| formula | symmetry | experiment | theory | result |
|---|---|---|---|---|
| Mg3LaSb3 | R-3 | - | r2SCAN+rVV10 | density 4.44 g/cm³; energy above competing phases -1 meV/atom; cohesive energy 3.37 eV/atom |
| Lu2SiO5 | P2_1/c | Lu2SiO5 (C2/c): density = 7.4 g/cm³ | r2SCAN+rVV10 | density 7.95 g/cm³; energy above competing phases 11 meV/atom; cohesive energy 7.19 eV/atom |
| schreibersite (Fe3P) | - | density = 7.11 g/cm³ (Fe3P type) | r2SCAN | density 7.27 g/cm³; energy above competing phases -25 meV/atom; cohesive energy 4.61 eV/atom; states at Fermi level 0.50 per eV per atom |
| Nb2Ba4O9 | P6_3/m | - | r2SCAN | density 5.49 g/cm³; cohesive energy 6.25 eV/atom |
| Cu8Cd4Sn3OsTe8Se8 | Imm2 | - | r2SCAN+rVV10 | density 6.24 g/cm³; energy above competing phases 99 meV/atom; cohesive energy 3.34 eV/atom |
| Ni2USi2 | I4/mmm | - | r2SCAN | density 9.15 g/cm³; energy above competing phases -87 meV/atom; cohesive energy 5.52 eV/atom; states at Fermi level 0.56 per eV per atom |
| Cu7Au | Fm-3m | - | r2SCAN | density 10.85 g/cm³; energy above competing phases 24 meV/atom; cohesive energy 3.82 eV/atom; states at Fermi level 0.28 per eV per atom |
| ScZn2SbO6 | R3 | - | r2SCAN | density 5.89 g/cm³; energy above competing phases 8 meV/atom; cohesive energy 4.84 eV/atom |